Q: What does HISS give for the (110) facet of CaAgGe₂ (Pnma) (9.2 Å film) (remark: doubtful: it includes the strain energy of another functional's geometry)?
A: The specific surface energy is 0.86 J m-2.

Task: estimate the PBEsol+D3 result for SnPb₃O₈ (Pm) (remark: doubtful: it includes the strain energy of another functional's geometry).
Answer: E_mix (ref. PbO₂ and SnO₂, both Pnma) 8.853 meV/atom

Q: What does HISS give for the (110) facet of Y₅NiAu₄ (P4/mmm) (7.5 Å film)?
A: The vacuum work function is 3.28 eV.

Task: estimate the LDA result for the neutral P self-interstitial in In₅Ga₂P₆As (R3m) (42-atom cell, from the pure elements) (remark: doubtful: it includes the strain energy of another functional's geometry).
Answer: energy of formation 2.13 eV

Q: What does GGA-PBEsol give for a neutral As-on-Ga antisite defect (next to 2 P and 2 Sb) in Ga₄P₂AsSb (P4̄m2) (32-atom cell, from the pure elements)?
A: The energy of formation is 1.76 eV.

Q: What does r²SCAN give for Al₅N₄P (I4̄m2)?
A: The density of states within about 0.4 eV of the Fermi energy is 0.045 states/eV per atom.

Q: What does rVV10 give for a S substitutional on Se (site 4 of 8) in WTiMo₂Se₈ (Cm) (1 in 16)?
A: The density of states within about 0.4 eV of the Fermi energy is 0.405 states/eV per atom.

Task: estimate the vdW-DF-cx result for the (112̄0) facet of SrZnO₂ (R3̄m) (7.6 Å film).
Answer: electron affinity χ 2.00 eV